r2SCAN on HSE06 geometries run on HfZrO4 in Pc, La on Hf's site next to Mg on Hf's site, polar orthorhombic phase, Hf and Zr in alternate (001) planes, charge 0, spin 1/2, about C1 symmetry, nucleus: Zr with 7 O at 2.05 to 2.27 Å, 2.09 Å from the atom with the most spin (remark: a lower, rearranged state exists; the isotropic part lacks core polarization; in a test radical the isotropic part was over 25% off the all-electron value) finished: ⁹¹Zr anisotropic hyperfine coupling constant b (A∥ = a + 2b) = 0.48 MHz